| Crystal | Case | Method | Remark | Shortest adsorbate-to-substrate Cl–P bond distance [angstrom] |
|---|---|---|---|---|
| atomic Cl adsorbed on Si-terminated IrSi(011) (axes b < a < c) precovered with 10.2 P per nm² | 1.57 nm² cell | rev-vdW-DF2 | the surface itself rearranges; the layer rearranges into a higher form than its reference, and a lower one may exist; an adsorbed state may be short-lived | 2.12 |